DFT results

At the rev-vdW-DF2 level, Al(C₂H₅)F₂* on Al-terminated NiAl(100) (remark: this method missed its lab check on binding energies) shows a ΔG of adsorption at 200 °C and a pressure of 10 Pa, harmonic adsorbate model of -1.19 eV, a ΔG of adsorption at 300 °C and a pressure of 10 Pa, harmonic adsorbate model of -0.92 eV and a ΔG of adsorption at 400 °C and a pressure of 10 Pa, harmonic adsorbate model of -0.65 eV.